Calculations on an O atom (neighbours Ga at 1.88 Å (which has 3 O), Ga at 1.88 Å (4 O), Zn at 2.08 Å (4 O), Zn at 2.34 Å (4 O); 2.84 Å from the defect) at an O vacancy holding one H (charge +1; as H on metal; the missing O was bonded to 1 In, 1 Ga and 1 Zn; nearest metals Ga at 1.5 Å, Zn at 2.4 Å, In at 3.3 Å, Zn at 3.4 Å and Zn at 3.4 Å) in low-density amorphous structure of InGaZnO4 at 5.24 grams per cubic centimetre with LAK on r²SCAN geometries (remark: such values missed their lab check; a learned potential made the glass) yield a C_Q(¹⁷O) of 3.72 MHz and a ηQ of 0.59.